Calculations on CaCuW₂O₈ (space group #2) with HSE06 hybrid DFT yield a calculated gap between filled and empty levels of 3.106 eV and a largest spin moment on one atom of 0.765 μB.
With DFT (PBEsol), we obtain for neutral hydrogen in an interstitial position (Hᵢ) in FeSeS (space group #198) (24-atom supercell) a calculated gap between filled and empty levels of 0.000 eV.
With DFT (PBEsol), we obtain for In3GaSb4 (space group Pmm2) a calculated gap between filled and empty levels of 0.000 eV.
With evGW0@r2SCAN, we obtain for Te substituting for Si in C40 CrSi2 (space group P6222) (1 in 18) (remark: doubtful) a calculated gap between filled and empty levels of 0.159 eV.
Calculations on chlorine incorporated on the tellurium sublattice (Cl_{Te}) (site 3 of 6) in CdHg₃Zn₂Te₆ (space group #6) (on 1 of 12 sublattice sites) with r2SCAN-L yield a calculated gap between filled and empty levels of 0.000 eV.
With HSE06 hybrid DFT, we obtain for tellurium incorporated on the gallium sublattice (Te_{Ga}) in WZ GaAs (on 1 of 18 sublattice sites) a calculated gap between filled and empty levels of 0.246 eV, a net spin moment of the cell of 1 μB and a largest spin moment on one atom of 0.245 μB.
With HISS, we obtain for Na₄H₁₂N₈C₈O₁₁F (space group #8) a calculated gap between filled and empty levels of 2.924 eV and a largest spin moment on one atom of 0.422 μB.
With N12, we obtain for copper incorporated on the silicon sublattice (Cu_{Si}) in cubic BaSi₂ (on 1 of 32 sublattice sites) a calculated gap between filled and empty levels of 0.000 eV.
With r2SCANh, we obtain for rhodium incorporated on the ruthenium sublattice (Rh_{Ru}) in hexagonal perovskite Ba₃LaRu₂O₉ (on 1 of 4 sublattice sites) a calculated gap between filled and empty levels of 0.348 eV, a net spin moment of the cell of 7 μB and a largest spin moment on one atom of 1.626 μB.
Calculations on silver incorporated on the cadmium sublattice (Ag_{Cd}) (site 3 of 3) in Cd₃Ga₂HfO₈ (space group #1) (on 1 of 6 sublattice sites) with HSE06 hybrid DFT yield a calculated gap between filled and empty levels of 1.382 eV, a net spin moment of the cell of 1 μB and a largest spin moment on one atom of 0.425 μB.
Calculations on carbon incorporated on the arsenic sublattice (C_{As}) (site 2 of 3) in In₆N₂PAs₃ (space group #1) (on 1 of 6 sublattice sites) with r2SCAN meta-GGA yield a calculated gap between filled and empty levels of 0.000 eV.
Calculations on Sn₂Ge₉Si (space group #156) with DFT-LDA yield a calculated gap between filled and empty levels of 0.000 eV.
With r2SCAN+rVV10, we obtain for Re substituting for Mo (next to 8 Mo) in WMo3 (space group Fm-3m) (1 in 24) a calculated gap between filled and empty levels of 0.000 eV.
Calculations on tellurium incorporated on the sulfur sublattice (Te_{S}) (site 2 of 4) in HfTiS₂Se₂ (space group #156) (on 1 of 12 sublattice sites) with r2SCAN meta-GGA yield a calculated gap between filled and empty levels of 0.057 eV.
Calculations on arsenic incorporated on the sulfur sublattice (As_{S}) (site 3 of 3) in Cu₂HgSnS₄ (space group #31) (with 6.25% arsenic) with DFT-LDA yield a calculated gap between filled and empty levels of 0.000 eV.
Calculations on arsenic incorporated on the cadmium sublattice (As_{Cd}) in wurtz-stannite Ag₂CdSiS₄ (on 1 of 4 sublattice sites) with DFT-LDA yield a calculated gap between filled and empty levels of 0.141 eV.